According to r²SCAN+rVV10, a Pca2_1 ZrO₂ (101) slab in vacuum (7 cation layers) (c as the polar axis, unpassivated) (remark: not checked against measurements; it may have no barrier to the lower form; only metastable; the k-mesh can miss a band edge) has an electron affinity (from the bulk band edge, polarization's positive face) of 1.69 eV and an electron affinity (from the bulk band edge, polarization's negative face) of 3.11 eV.
According to one-shot HSE06 on r²SCAN+rVV10 orbitals and geometries, a Pca2_1 HfO₂ (101) slab in vacuum (8 cation layers) (polar c axis, +3% in-plane biaxial strain, 1 OH⁻ on the P+ face and 1 H⁺ on the P− face per 39 Å²) (remark: not checked against measurements; sensitive to the arrangement of H; the k-mesh can miss a band edge) has an electron affinity (from the bulk band edge, polarization's positive face) of 2.34 eV and an electron affinity (from the bulk band edge, polarization's negative face) of 0.58 eV.
According to r²SCAN+rVV10, a free-standing Hf₀.₅Zr₀.₅O₂ slab (parent phase: monoclinic P21/c, orientation: (1̄01), cation layers: 5) (Hf and Zr alternating from plane to plane, clean and uncapped) (remark: not checked against measurements; the k-mesh can miss a band edge) has an electron affinity (from the bulk band edge, face with the higher vacuum level) of 2.84 eV and an electron affinity (from the bulk band edge, face with the lower vacuum level) of 2.79 eV.
At the one-shot HSE06 on r²SCAN+rVV10 orbitals and geometries level, a freestanding rutile-type TiO₂ (P42/mnm) nanosheet with (001) faces and a thickness of 10 cation layers (2×2 cell, with 2 × (O replaced by 2 F) on each face per 84 Å² cell) (remark: not checked against measurements; one-shot gaps come out too wide in this compound; the k-mesh can miss a band edge) shows an electron affinity (mean of both faces) of 4.32 eV and a computed band gap (counting any surface states) of 4.19 eV.